Calculated properties

## Ag1 Pd15 Sn4 in P4/mmm, substitutional Ga impurity at the Sn site (site 2 of 2), sublattice concentration 1/8
r²SCAN+SOC results
average DOS within approximately ±0.4 eV of the Fermi level: 0.639 states/eV per atom

## Nb5 P1 Si2 in Fmmm
WC results
average DOS within approximately ±0.4 eV of the Fermi level: 0.525 states/eV per atom